PBEsol predicts that Co3In2 (P-3m1) has a frequency of the lowest Γ-point optical mode (negative values denote imaginary frequencies) of 91.53 cm-1. MACE-MPA-0 (machine-learned potential) gives Al5TaTi4 (P4/mmm) a frequency of the lowest Γ-point optical mode (negative values denote imaginary frequencies) of 63.44 cm-1. HSE06+D3(BJ) gives C18H8N4O2 (P21/c) (at 4 GPa) a frequency of the lowest Γ-point optical mode (negative values denote imaginary frequencies) of 42.10 cm-1. r2SCAN+rVV10 predicts that AsSb2Te4 (R-3m) has a frequency of the lowest Γ-point optical mode (negative values denote imaginary frequencies) of 37.74 cm-1. r2SCAN+D3(BJ) predicts that Bi2S2Se (R3m) has a frequency of the lowest Γ-point optical mode (negative values denote imaginary frequencies) of 40.19 cm-1. HISS predicts that AlAg2Ti (P4/mmm) (on the lattice of TiCu2Al) has a frequency of the lowest Γ-point optical mode (negative values denote imaginary frequencies) of 131.1 cm-1. LDA predicts that Ga3PNSb (P3m1) has a frequency of the lowest Γ-point optical mode (negative values denote imaginary frequencies) of 45.58 cm-1. LDA gives Li2PdBr6 (R-3) a frequency of the lowest Γ-point optical mode (negative values denote imaginary frequencies) of 59.10 cm-1. PBEsol predicts that Bi4Ag2Mg2Sr3 (P-3m1) has a frequency of the lowest Γ-point optical mode (negative values denote imaginary frequencies) of 11.54 cm-1. PET-MAD-S 1.6 (machine-learned potential) gives AlCaF6 (Fm-3m) a frequency of the lowest Γ-point optical mode (negative values denote imaginary frequencies) of -47.48 cm-1. PET-OMat-S (machine-learned potential) gives NbIrAgAl (P42/mmc) a frequency of the lowest Γ-point optical mode (negative values denote imaginary frequencies) of -78.22 cm-1. MACE-MPA-0+D3(BJ) (machine-learned potential) gives ZrSrP2O8 (P-3m1) a frequency of the lowest Γ-point optical mode (negative values denote imaginary frequencies) of -69.65 cm-1. SevenNet-l3i5 (machine-learned potential) gives Pd2Fe7 (P-3m1) a frequency of the lowest Γ-point optical mode (negative values denote imaginary frequencies) of 68.57 cm-1. PBEsol gives Au2AgSb (P4/mmm) a frequency of the lowest Γ-point optical mode (negative values denote imaginary frequencies) of 53.32 cm-1. PBEsol predicts that CdMg3CsSb3 (Pmm2) has a frequency of the lowest Γ-point optical mode (negative values denote imaginary frequencies) of 39.16 cm-1. PET-OMat-S (machine-learned potential) predicts that AlIn6N7 (I4/mmm) has a frequency of the lowest Γ-point optical mode (negative values denote imaginary frequencies) of -281.1 cm-1.